Calculated properties

HSE06 hybrid DFT gives the N_Si–Al_Si pair in Si (total magnetization (μB): 0 for q = 0, 1 for q = -1) a (0/−) level relative to the valence band maximum of 1.08 eV and a (0/−) level's depth below the conduction band minimum of 0.06 eV.